DFT results

formula; space group; functional; remark; result
tetragonal CuAlGeTe4 (1 0 0); I-4; r²SCAN; -; ionization energy 4.74 eV
tetragonal AgHg2InTe4; I-42m; r²SCAN; -; net magnetic moment 0.00 μB/atom
rhombohedral GaVF6; R-3; Boltzmann equation in the hybrid HSE06; without scattering by spins; "ratio of the best direction's lattice thermal conductivity to the worst's at 300 K by the Boltzmann equation in HSE06 1.35; lattice thermal conductivity in its worst direction at 300 K by the Boltzmann equation in HSE06 6.76 W/(m K); mean lattice thermal conductivity in HSE06 at 300 K 7.54 W/(m K)"
hexagonal Mn3Ge; P63/mmc; r²SCAN; -; "share of sunlight that a flat surface absorbs 45 %; transmittance of daylight through a film 10 nm thick 25.2 %; plasmonic quality −ε1/ε2 at 555 nm 0.00; reflectance at 555 nm 49 %"
NiSb2O4; P42/mbc; Boltzmann equation in r2SCAN+U; without scattering by spins; "ratio of the lattice thermal conductivity in r2SCAN+U at 300 K in the best direction to that in the worst 1.43; lattice thermal conductivity in r2SCAN+U at 300 K in the worst direction 2.87 W/(m K); mean lattice thermal conductivity at 300 K by the Boltzmann equation in r2SCAN+U 3.29 W/(m K)"
rhombohedral Sc2Cu2Zn15; R-3m; r²SCAN; -; volume 14.7 Å³/atom
orthorhombic K2CdO2 (0 2 1); Pbcn; r²SCAN; -; surface energy 0.51 J/m2
rhombohedral Rb2Sn2O3; R-3m; HSE; -; net magnetic moment 0.00 μB/atom